Simulation summary

Task: estimate the r2SCAN result for shannonite (Pb$_2$O(CO$_3$)).
Answer: computed E$_g$^dir 3.93 eV and computed band gap including spin-orbit coupling 3.56 eV

Q: What does r2SCAN give for spinel CuRh$_2$S$_4$ (Fd$\bar{3}$m, #227)?
A: The width of the photon-energy range with indefinite permittivity is 0.00 eV, the chroma C* is 7, the lightness index L* is 71, the colour coordinate a* is 1, the b* (yellowness/blueness) is -7 and the lowest principal plasma energy is 1.88 eV.

Task: estimate the r2SCAN result for YPd$_2$Bi (Fm$\bar{3}$m, #225).
Answer: flat-surface solar absorptance 45 %, localised surface plasmon Q factor (−ε$_1$/ε$_2$) for 300 nm light 0.00, optical reflectivity at a wavelength of 300 nm 42 %, light transmittance τ$_v$ of a layer of thickness 10 nm under daylight illumination 37 %, polarised reflectance contrast ΔR at 300 nm 0 points and middle principal plasma frequency normalised by the highest 1

Task: estimate the r2SCAN, averaged at 300 K result for OsSbSe (P2$_1$/c, #14).
Answer: mean hole effective mass m$_h$* 1.00 m0

Q: What does r2SCAN give for LaSiH (Cmcm, #63)?
A: The electrical resistivity of a square nanowire 8 nm wide at room temperature (r2SCAN) is 51.4 μΩ·cm.

Q: What does PBEsol give for Y$_2$PoS (R$\bar{3}$m, #166)?
A: The heat of formation is -1.62 eV atom⁻¹.

Task: estimate the Slack's formula on r2SCAN's elastic constants result for Ce$_2$N$_2$S (P$\bar{3}$m1, #164).
Answer: Slack-model lattice thermal conductivity κ$_L$ at room temperature 14.6 W/m·K

Q: What does DD-r2SCANH with spin-orbit coupling give for RbBiO2 (C2/c)?
A: The computed band gap is 4.22 eV.